First-principles data

Formula & Space group & System & Method & Total spin moment per cell [μB] & Highest spin magnetic moment among all atomic sites [μB] \\
\hline
monoclinic O$_{3}$W & P2$_{1}$/c & substitutional Si impurity at the W site (site 2 of 2), 1/8 substitution & r2SCAN+rVV10 & 2 & 0.702 \\